Computed values

| Formula | Symmetry | System | Method | Result |
|---|---|---|---|---|
| inverse perovskite Ca$_{3}$SnO | - | partner: Al(111) | r2SCAN+rVV10 | work of adhesion to Al(111) by r2SCAN+rVV10 1.02 J/m² |
| CoSn-type NiIn | - | partner: Al(111) | r2SCAN+rVV10 | work of adhesion to Al(111) by r2SCAN+rVV10 3.37 J/m² |
| hexagonal WNiP | P-62m | partner: Al(111), face: (0 0 1) | r2SCAN+rVV10 | work of adhesion to Al(111) by r2SCAN+rVV10 4.67 J/m² |
| Ti2SnO | P63/mmc | partner: Al(111) | r2SCAN+rVV10 | work of adhesion to Al(111) by r2SCAN+rVV10 1.18 J/m²; wetting ratio with Al(111) by r2SCAN+rVV10 0.54; energy of the interface with Al(111) by r2SCAN+rVV10 1.22 J/m² |